First-principles data

Compound & Case & Theory & Result \\
\hline
the second intermediate in the aqueous cleavage of the Si-C bond of SiF3-CH3 (a cluster model of a low-k organosilicate) by water & 6 further explicit waters, in pure water, associative path; at this point: adduct & ωB97M-V/SMD//B3LYP-D4 & Si-C Wiberg bond order (bond to the leaving group) 0.78; intrinsic atomic orbital charge on the central Si 1.90 e; intrinsic atomic orbital charge on the leaving C -0.94 e; Si-O Wiberg bond order (new bond) 0.69 \\
first transition state in the aqueous oxidation of the Si-C bond of Si(OH)F2-CH2SiH3 (a cluster model of SiC or SiCO) by H2O2 with F⁻ & 3 further explicit waters, etchant at 1 mol/L, its parts already together, multistep oxidation; at this point: Si-F forms & ωB97M-V/SMD//B3LYP-D4 & Si-C Wiberg bond order (bond to the leaving group) 0.80; intrinsic atomic orbital charge on the central Si 1.91 e; intrinsic atomic orbital charge on the leaving C -1.14 e; Si-F Wiberg bond order (forming bond) 0.16 \\